{"formula": "wurtzite GaN", "sg": "P63mc", "case": "Al on Ga's site next to Mn on Ga's site, charge +1, spin 3/2, about C1 symmetry, nucleus: Ga with 4 N at 1.93 to 2.00 Å, 3.21 Å from the atom with the most spin", "xc": "DD-PBE0 on HSE06 geometries", "nuclear quadrupole coupling constant (NQCC) of gallium-69 [MHz]": 16.4, "net unpaired spin inside the atomic Voronoi polyhedron [electrons]": 0.010}